DFT results

1. RbTlS2 (space group I4/mcm), carriers: electrons: a thermal average over PBEsol's bands (fitted to HSE06's) electrons' conductivity mass on HSE06's bands 0.353 mₑ
2. CsKCdPb (space group P21/m), carriers: electrons: a thermal average over PBEsol's bands (fitted to HSE06's, with spin-orbit coupling) electrons' conductivity mass on HSE06's bands 0.689 mₑ